DFT results

According to r²SCAN+U+rVV10 shifted to the HSE06 gap, C12H14MnN4O14 in No. 2 has an index of refraction n for 589 nm light of 1.58.
At the r²SCAN+rVV10 shifted to the HSE06 gap level, CeNa2NdSe4 in No. 10 shows a refractive index at 589 nm normal to the bc plane of 2.18, a refractive index at 589 nm for light polarized along b of 2.31 and a c-axis refractive index at 589 nm of 2.32.
At the r²SCAN+rVV10 shifted to the HSE06 gap level, Br4Cs8I3 in No. 12 shows a refractive index n along [100] at λ = 589 nm of 1.47, a refractive index at 589 nm for light polarized along b of 1.49 and a refractive index along c* at a wavelength of 589 nm of 1.54.
At the r²SCAN shifted to the HSE06 gap level, AgLiO4Pu in No. 74 shows an index of refraction n for 589 nm light of 2.78.
At the r²SCAN+rVV10 shifted to the HSE06 gap level, Au3Cs8I4 in No. 12 shows a principal refractive index at 589 nm (19° from a) of 1.80 and a refractive index at 64° from [001] at a wavelength of 589 nm of 1.90.
At the r²SCAN+U shifted to the HSE06 gap level, GeNiO6Sb in No. 163 shows an index of refraction n for 589 nm light of 1.22.
At the r²SCAN+rVV10 shifted to the HSE06 gap level, Ba2S5Te2 in No. 2 shows an index of refraction n for 589 nm light of 2.35.
According to r²SCAN+rVV10 shifted to the HSE06 gap, C11H8N4 in No. 11 has a principal refractive index at 589 nm (26° from a) of 1.59, a refractive index at 35° from [001] at a wavelength of 589 nm of 1.93 and a refractive index at 589 nm for light polarized along b of 4.69.
According to r²SCAN shifted to the HSE06 gap, O5Rb4Ru in No. 5 has a refractive index for 589 nm light polarised at an angle of 5° to the b-axis of 1.88, a principal refractive index at 589 nm (59° from a) of 1.91 and a refractive index at 20° from [001] at a wavelength of 589 nm of 2.11.
According to r²SCAN shifted to the HSE06 gap, K2O4PdPt in No. 38 has an index of refraction n for 589 nm light of 1.91.
According to r²SCAN+U shifted to the HSE06 gap, RbNa2CrF8 in P-1 has a refractive index for 589 nm light polarised at an angle of 34° to the b-axis of 1.47, a refractive index at 40° from [001] at a wavelength of 589 nm of 1.51 and a principal refractive index at 589 nm (6° from a) of 1.66.
At the r²SCAN+U shifted to the HSE06 gap level, CeCr2O8Rb in No. 12 shows a refractive index at 589 nm for light polarized along b of 1.80, a refractive index at 589 nm normal to the bc plane of 1.96 and a c-axis refractive index at 589 nm of 2.19.